Simulation summary

With r2SCAN meta-GGA, we obtain for orthorhombic FeRhBaO₄ in Pmmn a total magnetic moment per atom of 0.00 μB/atom.
With DFT (PBEsol), we obtain for orthorhombic Pt₅Pd₄Fe₂Mn in Pmm2 (uniaxial strain ∥ [010]: +1%) a total magnetic moment per atom of 1.09 μB/atom.